DFT results

Task: estimate the HSE06 result for Mn on Ga's site next to Si on Ga's site in wurtzite GaN [P63mc] (charge +1, spin 2, about Cs symmetry, nucleus: Mn with 4 N at 1.94 to 2.09 Å, part of the defect and with the most spin) (remark: transition-metal guests' couplings missed their lab check; the orbital term is left out, and may be large).
Answer: ⁵⁵Mn principal hyperfine coupling constant of smallest magnitude -50.6 MHz, ⁵⁵Mn A-tensor principal component (middle by magnitude) -105 MHz, largest-magnitude principal value of the ⁵⁵Mn hyperfine tensor -123 MHz and core-polarization (CP) term of the ⁵⁵Mn isotropic HFCC -237 MHz